First-principles data

We ran ωB97X-V on the TS of the silylation WOCl₄(g) + SiH₂Cl₂(g) → WO(SiHCl₂)Cl₃(g) + HCl(g) (singlet path) and found that its W-Cl distance (breaking bond) is 2.66 Å, its W-Cl Mayer bond order (breaking bond) is 0.51, its H-Si distance (breaking bond) is 1.83 Å, its H-Si Mayer bond order (breaking bond) is 0.31, its W-Si distance (forming bond) is 2.87 Å and its W-Si Mayer bond order (forming bond) is 0.49.
We ran r2SCAN molecular dynamics on one impact of a neutral 50 eV Ar atom on W(110) without adsorbates (incident along the normal, on a line that passes 0.87 Å from W at the top and 0.84 Å from W 2.1 Å below the top, slab at 0 K, depths below the host's highest atom, negative above it) (remark: one trajectory, not a mean) and found that its gain in potential energy (at 24 fs) is 27.18 eV, its gain in potential energy (at 30.2 fs) is 13.83 eV, its gain in potential energy (at 44.3 fs) is 10.47 eV, its gain in potential energy (at 56.2 fs) is 10.69 eV, its gain in potential energy (at 62 fs) is 10.86 eV and its gain in potential energy (at 73.5 fs) is 12.29 eV.
We ran r2SCAN+rVV10 on Ce-doped polar orthorhombic ZrO₂ (Pca2₁) with Ce on 3.12% of cation sites (stress-free, one quasi-random Zr31CeO64 cell, single domain, axis 1 the long one and 3 along the polarization as counted from fluorite) (remark: not checked against measurements) and found that its piezoelectric constant d33 is -2.9 pm/V, its piezoelectric constant d31 is -2.3 pm/V, its piezoelectric constant d32 is -3.1 pm/V, its piezoelectric constant d15 is -2.7 pm/V, its piezoelectric constant d24 is 8.4 pm/V and its piezoelectric constant d33,f of a clamped film (along c) is -4.69 pm/V.
We ran r2SCAN on HSE06 geometries on the (Mg(Si) + B(Si)) complex in low quartz (silica) (charge 0, spin 1/2, about C1 symmetry, nucleus: Si with 4 O at 1.59 to 1.72 Å, 2.43 Å from the atom with the most spin) (remark: the isotropic part lacks core polarization) and found that its isotropic ²⁹Si hyperfine coupling a is 15.0 MHz and its axial ²⁹Si hyperfine coupling b (A∥ = a + 2b) is -0.59 MHz.
When a C atom (bonded to H, N and C) of intact adsorbed pyridine on uncovered (110) face of molybdenum (coverage 0.89 per nm²) is calculated with PBEsol ΔSCF on r2SCAN+rVV10 geometries (remark: its lab check passed, but had no case like this), the core-level C 1s binding energy (from the Fermi level, calibrated to one measured line) is 285.22 eV.
We ran PBEsol (partly with r2SCAN force constants) + T-matrix and Boltzmann transport on V on Si's site in zinc-blende GeSi (space group F-43m) (ordered model, charge -1, 2 unpaired electrons, no free-carrier scattering, 1e20 defects/cm³) (remark: the same calculation in r2SCAN missed its lab check on dopants that give free carriers; leaves out scattering by the defect's spin or reorientation; from a small supercell, whose images affect the defect strongly; the real, disordered material conducts heat much less well) and found that its lattice thermal conductivity at 200 K is 61.2 W/(m K), its lattice thermal conductivity at 400 K is 34.8 W/(m K) and its lattice thermal conductivity at 600 K is 25.4 W/(m K).
When one NO molecule in a-SiC:H with 42 at.% H (modeled as Si₄₀C₄₄H₆₀) (at one cell's lowest site, centred 2.39 Å from the nearest atom of the undisturbed glass, closest contact O to H 2.42 Å) is calculated with PBE0-D3(BJ) on r2SCAN+rVV10 geometries (remark: not checked against measurements; the glass is a bond-switching model; the search can miss sites where the gas takes an electron or reacts), the solution energy (from the free gas, negative if bound) is -0.10 eV.
We ran hybrid DFT (HSE06) on monoclinic (P21/c) Hf0.5Zr0.5O2 with Sr on 3.12% of the cation sites and compensating vacancies on 1.56% of the O sites (stress-free, one quasi-random Zr16Hf15SrO63 cell) (remark: not checked against measurements) and found that its shortest edge of the pseudocubic cell is 5.150 Å, its middle edge of the pseudocubic cell is 5.201 Å and its longest edge of the pseudocubic cell is 5.324 Å.